First-principles data

an O vacancy complexed with NH near the m-HfO2(001)/a-SiO2 heterointerface (0.7 Å into the monoclinic HfO2 from interface 1) was studied in r²SCAN (remark: one site in one model; a metastable level in HSE06; the passivant doesn't stay bonded at the defect; the same calculation in HSE06 missed its lab check), where its transition level above valence band of monoclinic HfO2 (-1/-2) equals 3.82 eV.